DFT-HSE06 gives a sheet of F12 Mn1 Ta2 (P-1) (1 monolayer) a largest spin moment on one atom of 4.457 μB. r2SCAN+D3(BJ)-ATM predicts that neutral antisite Se on the Te sublattice (next to 3 Cd and 1 Mg) in Cd4 Mg1 Se2 Te3 (Cm) (30-atom host supercell, chemical potentials taken from the elemental phases) has a formation energy of -0.5 eV.